When the reaction CH3* + H* → CH4(g) (recombinative desorption) at two top atoms that face each other across a trough (Ge-CH3 and Ge-H) on otherwise hydrogen-covered germanium (110) surface (slab model with a 1.36 nm² lateral cell) is calculated with r²SCAN+rVV10, the TS distance between the C and H atoms that become bonded is 1.36 Å, the TS bond length of the Ge–C bond that is cleaved is 2.44 Å, the TS bond length of the Ge–H bond that is cleaved is 1.85 Å and the lower bound on the magnitude of the imaginary frequency at the transition state is 959 cm-1. When the reaction C2H5* + H* → C2H6(g) (recombinative desorption) at two bonded surface atoms (Al-C2H5 and As-H) on otherwise clean AlAs(110) (1.36 nm² cell) is calculated with r²SCAN+rVV10, the TS distance between the C and H atoms that become bonded is 1.64 Å, the TS bond length of the Al–C bond that is cleaved is 2.08 Å, the TS bond length of the As–H bond that is cleaved is 1.77 Å and the lower bound on the magnitude of the imaginary frequency at the transition state is 900 cm-1.